Simulation summary

the CaLiLuMg13SSe15(11-20) surface (space group #160) was studied in r²SCAN, where its specific surface energy equals 0.81 J/m2.

The (31-1) surface of Li2Cu5S5 (space group C2) was studied in r²SCAN, where its specific surface energy equals 0.42 J/m2.

Within r²SCAN, the BGe2Os2ReSc3(100) surface (space group #38) is found to have a specific surface energy of 2.13 J/m2.

The (201) surface of YTcB2 (space group Pnma) was studied in r²SCAN, where its specific surface energy equals 2.34 J/m2.

Within r2SCAN+rVV10, the BSe3W(0001) surface (space group #166) is found to have a specific surface energy of 0.20 J/m2.

The (0001) surface of Zn2Mo3O8 (space group P63mc) was studied in r2SCAN+U (remark: may be polar), where its specific surface energy equals 1.05 J/m2.

the Ag3Li(100) surface (space group #221) was studied in r²SCAN, where its specific surface energy equals 0.91 J/m2.

Within r²SCAN, the (20-1) surface of Al3BS6 (space group Pc) is found to have a specific surface energy of 0.50 J/m2.

Within GGA-PBEsol, the Al3IrNb2(21-30) surface (space group #194) is found to have a specific surface energy of 2.20 J/m2.

Within r²SCAN, the Ge5Mg2N8(100) surface (space group #11) is found to have a specific surface energy of 1.40 J/m2.

the Ag2CdSiTe4(121) surface (space group #82) was studied in r²SCAN, where its specific surface energy equals 0.35 J/m2.

Within r2SCAN+rVV10, the Ba3Hf2KNb2O12(110) surface (space group #115) is found to have a specific surface energy of 1.37 J/m2.

The (111) surface of Mn2AlB2 MAB phase (space group Cmmm) was studied in GGA-PBEsol, where its specific surface energy equals 2.65 J/m2.

Within r²SCAN, the (112) surface of ZrNi2BeBC (space group I4mm) (no spin) is found to have a specific surface energy of 1.97 J/m2.

The (021) surface of β-Ga2Se3 (space group Cc) was studied in r²SCAN, where its specific surface energy equals 0.47 J/m2.

Within r2SCAN+rVV10, the SnTe4(01-15) surface (space group #166) is found to have a specific surface energy of 0.28 J/m2.